Compound, Space group, Theory, "r2SCAN square-wire resistivity ρ (w = 8 nm, T = 300 K) [μΩ·cm]"
Y3AlBr3, Pm-3m, DFT (r2SCAN), 78.4
L10 PdZn, P4/mmm, DFT (r2SCAN), 12.1
Zr2PdSb3, P-4m2, DFT (r2SCAN), 48.7
Hf2ZrHgB4, P-6m2, DFT (r2SCAN), 16.6
Rh3PtP2, P-4m2, DFT (r2SCAN), 24.9
alpha-ThSi2-type LaSi2, -, DFT (r2SCAN), 36.8
HfAl2, Fd-3m, DFT (r2SCAN), 79.2
Sc3As2S, Immm, DFT (r2SCAN), 29.5